crystal & space group & system & theory & remark & computed E_g [eV] \\
\hline
ThNBr & P4/nmm & - & r2SCAN meta-GGA & doubtful: it relaxed to a cell whose proportions differ from the given one's by over 8% & 3.0 \\
tetragonal Cd₃Zn₂Sn & P4/mmm & - & DFT-LDA & - & 0.0 \\
monoclinic Sn₂Pb₂S₂TeSe & Pm & +2.4% strain applied along the [100] axis & r2SCAN+rVV10 & - & 0.8 \\
MgZrTiO5 & Cmc21 & at 4 GPa & HSE06 hybrid DFT & - & 5.1 \\
ZrPdCu4 & F-43m & - & AM05 & - & 0.0 \\
orthorhombic KCa₂TaO₅ & Immm & - & DFT-LDA & - & 3.1 \\
trigonal RbNaTeCl₆ & P312 & - & HSE06 hybrid DFT & - & 3.9 \\
orthorhombic Cs₃Au₂Br & Immm & at 4 GPa & vdW-DF3-opt2 & - & 1.3 \\
orthorhombic In₂Sc₂Ni & Fmmm & - & r2SCAN meta-GGA & - & 0.0 \\
orthorhombic Al₃BP₃Sb & Amm2 & - & HSE06 hybrid DFT & - & 1.4 \\
trigonal Ga₅AlSb₆ & P31m & - & HSEsol & - & 0.7 \\
AgZnInSe3 & Cm & - & mTASK & - & 1.1 \\
trigonal InGa₃Al₂P₆ & P3m1 & - & WC & - & 0.9 \\
tetragonal Sc₃Cu₂Al & P4/mmm & constrained to the Ti₃Cu₂Al lattice & rSCAN & - & 0.0 \\
InGa3S4 & Pm & - & HSE06 hybrid DFT & - & 2.7 \\
rhombohedral SrSnS₂ & R3̄m & - & TASK & - & 2.3 \\